Simulation summary

Ga2Rh2Ge (P-3m1)
functional: MACE-MPA-0 (machine-learned potential)
formation enthalpy: -0.53 eV/atom

Sn2VSe6 (R-3), isolated sheet, 1 layer
functional: HSE06+D3(BJ)
remark: not the ground state; doubtful: it includes the strain energy of another functional's geometry
formation enthalpy: -0.29 eV/atom

Bi3InTe4 (I4/mmm)
functional: SevenNet-l3i5 (machine-learned potential)
formation enthalpy: -0.15 eV/atom

Rh3Ti (P63/mmc)
functional: SevenNet-0 (machine-learned potential)
formation enthalpy: -0.64 eV/atom

Mn2Pd3Co4 (C2/m)
functional: PBEsol
formation enthalpy: 0.10 eV/atom

Au2CsP (Cmcm)
functional: N12
formation enthalpy: -0.36 eV/atom

Sb6Se2Te7 (Cm)
functional: r2SCAN+D3(BJ)
formation enthalpy: -0.16 eV/atom

MnMoSc2 (P4mm)
functional: PET-OMat-S (machine-learned potential)
formation enthalpy: 0.00 eV/atom

Al2CuSc3 (P4/mmm)
functional: r2SCAN
formation enthalpy: -0.43 eV/atom

HfZrSn2S8 (I-4m2)
functional: r2SCAN
formation enthalpy: -0.98 eV/atom

CuClI (C2/m), sheet, 1 layer
functional: TM
remark: doubtful: it includes the strain energy of another functional's geometry
formation enthalpy: -0.39 eV/atom

AuCuSeS3 (P21/m)
functional: MS0
remark: doubtful: it includes the strain energy of another functional's geometry
formation enthalpy: -0.05 eV/atom

YAuSi (P-62m)
functional: PET-OMat-S (machine-learned potential)
formation enthalpy: -0.79 eV/atom

Ga4Al2PBi5 (R3)
functional: PBEsol
formation enthalpy: 0.05 eV/atom

SnInCu (P4/nmm)
functional: r2SCAN+D3(BJ)
remark: doubtful: it includes the strain energy of another functional's geometry
formation enthalpy: 0.00 eV/atom

Ta5WAs6 (Amm2)
functional: PBEsol
formation enthalpy: -0.43 eV/atom

MoNb5 (P4/mmm)
functional: HSE06
remark: doubtful: it includes the strain energy of another functional's geometry
formation enthalpy: -0.04 eV/atom

Ta3MoRu10Co2 (I4/mmm)
functional: SevenNet-0 (machine-learned potential)
formation enthalpy: -0.13 eV/atom

Ag2SiSeTe2 (Cmc21)
functional: mBEEF
remark: doubtful: it includes the strain energy of another functional's geometry
formation enthalpy: -0.17 eV/atom

NiBi2Sr2Te2O12 (R-3)
functional: PBEsol
formation enthalpy: -1.62 eV/atom

AlPtSr2 (R3m)
functional: r2SCAN+SOC
remark: doubtful: it includes the strain energy of another functional's geometry
formation enthalpy: -0.70 eV/atom

Ga2NiHf6 (P-62m)
functional: PET-OMat-S (machine-learned potential)
formation enthalpy: -0.38 eV/atom

Rh4Ir3Co3La2 (Imm2)
functional: optPBE-vdW
remark: doubtful: it includes the strain energy of another functional's geometry
formation enthalpy: -0.24 eV/atom

YLiPo2 (R-3m)
functional: r2SCAN+SOC
remark: doubtful: it includes the strain energy of another functional's geometry
formation enthalpy: -1.15 eV/atom

GaInSe3 (C2/m)
functional: r2SCAN+D3(BJ)
formation enthalpy: -0.62 eV/atom

SnRhSr (P4/nmm)
functional: PET-OMAD-S (machine-learned potential)
formation enthalpy: -0.64 eV/atom

Ta2MgS4 (Pnnm)
functional: SOGGA
formation enthalpy: -1.29 eV/atom

TaNiGa (P-62m)
functional: BEEF-vdW
remark: doubtful: it includes the strain energy of another functional's geometry
formation enthalpy: -0.27 eV/atom

Sn4RhCo5Sc4 (Pm)
functional: PBEsol
formation enthalpy: -0.56 eV/atom

CrSb3S8 (R-3m)
functional: revTPSS
remark: doubtful: it includes the strain energy of another functional's geometry
formation enthalpy: -0.31 eV/atom

RhV3Nb2 (P63/mmc)
functional: PBEsol
formation enthalpy: -0.23 eV/atom

K4In4As3P (P1)
functional: LDA
remark: doubtful: it includes the strain energy of another functional's geometry
formation enthalpy: -0.47 eV/atom